DFT results

At the DFT-PBE level, orthorhombic ordered Sn0.25Si0.75 (Fmm2) shows a lattice parameter a of 4.050 angstrom, a lattice constant b of 9.706 angstrom, a c-axis lattice parameter of 10.26 angstrom, a ρ of 3.343 g/cm^3, a mean distance to the closest neighbouring atom of 2.432 angstrom and a minimum interatomic distance excluding H atoms of 2.385 angstrom.